First-principles data

Calculations on ScNbN2I2 (space group P-6m2) (-1% uniaxial strain along [0001]) with PBE+D3(BJ) yield a mean lateral strain ε_lat of 0.134 %.